Computed values

The neutral H_i defect in monoclinic La3GeN [C2/m] (cell size N_atoms = 30) was studied in HSE06, where its density of states N(E) averaged over approximately E_F ± 0.4 eV equals 0.548 states/eV per atom.
The Sc_Nb defect (site 3 of 3) in tetragonal pentaniobium trisilicide [I4/mcm] (5% Sc doping) was studied in r2SCAN, where its density of states N(E) averaged over approximately E_F ± 0.4 eV equals 0.351 states/eV per atom.
triclinic Pd5Se (palladium selenide) [P-1] was studied in LDA, where its density of states N(E) averaged over approximately E_F ± 0.4 eV equals 0.784 states/eV per atom.
Within PBEsol, the Pd_Mo defect in hexagonal Mo2Ga2C (molybdenum gallium carbide) [P63/mmc] (1 of 16 replaced) is found to have a density of states N(E) averaged over approximately E_F ± 0.4 eV of 0.381 states/eV per atom.